Simulation summary

orthorhombic SrPbHf2O6 (#38), -2.4% uniaxial strain parallel to [010] / HSE06@PBE / calculated lowest direct band-gap energy E_dir: 4.651 eV
Ta3MoS7Se (P3m1) / PBE+D3(BJ) / atomic volume: 18.8 A^3/atom
iron(III) chloride (FeCl3), nanosheet / r2SCAN (remark: doubtful) / hole conductivity effective mass (directional harmonic mean): 4.502 m_e
orthorhombic Sn3GeO8 (#25) / SevenNet-l3i5 (machine-learned potential) / formation energy: -1.60 eV/atom
rhombohedral CoNi3 (#166), -1% uniaxial strain parallel to [0001] / WC / net magnetization: 0.85 Bohr magnetons per atom; vs expt.: unstrained Co0.25Ni0.75 (alloy, fcc, Fm-3m): saturation moment per atom 0.876 μB (298 K)
orthorhombic Pb2Zr2N3F3 (#47) / PET-MAD-S 1.6 (machine-learned potential) (remark: without LO-TO splitting) / top zone-centre optical mode: 795 cm-1
monoclinic TiGa2AlP4 (#6) / LDA / N(E) within ~0.2 eV of EF: 0.487 states/eV per atom / largest on-site spin moment: 0.000 μ_B
HfWO4 (P4/mmm) / r2SCAN / N(E) within ~0.2 eV of EF: 0.689 states/eV per atom
TiCo6Ge6 (P6/mmm), +2% biaxial strain in the (11-20) plane / PBEsol / N(E) within ~0.4 eV of EF: 0.860 states/eV per atom / total energy per atom referenced to zero strain: 12.18 meV per atom / mean in-plane normal stress in the tension-positive convention: 7.743 GPa
monoclinic BaCaMg4P4 (#10) / PBEsol / CBM effective mass: 0.36 m_e
rhombohedral cerium monoxide (CeO) (#160) / PBEsol (remark: not the ground state) / volumetric mass density: 6.534 g/cm^3 / mean nearest-neighbour (NN) spacing: 2.325 Å / lattice parameter a: 3.828 Å / lattice constant c: 18.76 Å / ⟨dNN⟩ (Ce site, 4-fold coordination): 2.345 Å; vs expt.: CeO (Fm-3m): density 7.9 g/cm³
double perovskite MgPb2TeO6 (#225), under biaxial strain of -0.75% in the (001) plane / PBEsol / CBM effective mass: 0.47 m_e
orthorhombic PtPdSi2 (#31), +2.4% uniaxial strain parallel to [100] / PBEsol / lattice parameter a: 3.624 Å / lattice parameter b: 5.512 Å / lattice constant c: 5.928 Å / volumetric mass density: 10.03 g/cm^3 / mean nearest-neighbour (NN) spacing: 2.421 Å / minimum first-shell distance around Pd: 2.411 Å
tetragonal Sr2HfZrO6 (#87), under biaxial strain of -0.8% in the (001) plane / PBEsol / ε⊥ (normal to the (001) plane): 0.413 %
tetragonal WGeO4 (#119) / PBE / atomic volume: 14.3 A^3/atom
tetragonal BaNi2PAs (#107), under biaxial strain of +0.5% in the (001) plane / PET-MAD-S 1.6 (machine-learned potential) / total energy per atom referenced to zero strain: 0.309 meV per atom / mean in-plane normal stress in the tension-positive convention: 0.520 GPa
hexagonal Na3Ba3BiP2 (#174) / PBEsol / CBM effective mass: 0.21 m_e
orthorhombic ZrSi2O6 (#21), under biaxial strain of +4.5% in the (010) plane / rigid-ion Morse (force field) / atomic volume: 18.1 A^3/atom
gamma-gallium(II) selenide, under biaxial strain of +1% in the (0001) plane / r2SCAN / hole conductivity effective mass (directional harmonic mean): 0.293 m_e; vs expt.: GaSe (phase not stated): hole mass 0.5 m_e (density-of-states, approximate value, p-type, Hall constant)
orthorhombic Ti3Pt3Ge2Si (#21) / PET-MAD-S 1.6+D3(BJ) (machine-learned potential) / formation energy: -0.99 eV/atom
orthorhombic NbPF (#65), -1.2% uniaxial strain parallel to [010] / PBEsol / lattice parameter a: 7.684 Å / lattice parameter b: 9.102 Å / lattice constant c: 2.716 Å / volumetric mass density: 4.997 g/cm^3 / mean nearest-neighbour (NN) spacing: 2.263 Å / minimum first-shell distance around Nb: 2.159 Å
rock salt silicon carbide (#225) / PBEsol / N(E) within ~0.2 eV of EF: 0.136 states/eV per atom / E − E(R3m): 654.9 meV per atom
triclinic LuAgSb4O12 (#2) / PET-MAD-S 1.6 (machine-learned potential) / arithmetic mean of the Voigt and Reuss shear moduli: 49.91 GPa / VRH Young's modulus: 128.6 GPa / Poisson's ratio (Hill): 0.288 / isotropic aggregate VP: 5.100 km/s / transverse acoustic velocity vT in polycrystalline form: 2.781 km/s / Debye temperature from elastic constants: 385.5 K
wurtzite magnesium selenide / PET-MAD-S 1.6 (machine-learned potential) / lowest q = 0 optical phonon frequency ν_opt (minus sign if imaginary): 60.41 cm-1
trigonal Pt4S3Se5 (#156), (0001) plane strained biaxially by -2.4%, remaining dimensions unchanged / PBE+D3(BJ) / mean nearest-neighbour (NN) spacing: 2.445 Å / minimum first-shell distance around S: 2.406 Å / largest S–ligand distance in the first coordination shell: 2.408 Å
ZrSi2N4 (P21/m) / PET-OMat-S (machine-learned potential) / atomic volume: 12.6 A^3/atom
trigonal Pt5SSe6Te3 (#156), (0001) plane strained biaxially by +1%, remaining dimensions unchanged / r2SCAN+D3(BJ) / mean nearest-neighbour (NN) spacing: 2.566 Å / minimum first-shell distance around Pt: 2.481 Å / largest Pt–ligand distance in the first coordination shell: 2.664 Å
GaAlAsSb (R3m) / GW (G₀W₀@PBE) / calculated bandgap: 0.96 eV
rhombohedral Zn5S4Se (#160), +1% strain along the [1-100] axis, no transverse cell relaxation / PBEsol / calculated lowest direct band-gap energy E_dir: 1.507 eV
rhombohedral ScInGa2O6 (#146), under biaxial strain of +1.5% in the (0001) plane / PBEsol / atomic volume: 11.1 A^3/atom
cubic sodium molybdate (Na2MoO4) (#227) / PBEsol / ε(0): 6.3; vs expt.: static permittivity 4.1 (α, ceramic, at 13.394 GHz, sintered at 660 °C)
monoclinic Pb2SeSO6 (#6), (010) plane strained biaxially by +2%, remaining dimensions unchanged / HSE06@PBE / calculated lowest direct band-gap energy E_dir: 4.082 eV